Computed values

PBEsol+SOC gives Mg$_2$MnCoNi$_4$N$_2$ (I4/mmm, No. 139) (remark: not the ground state; doubtful: it includes the strain energy of another functional's geometry) an energy of mixing from MgCoNi2N and MgMnNi2N in the P4/mmm structure of -3.416 meV/atom.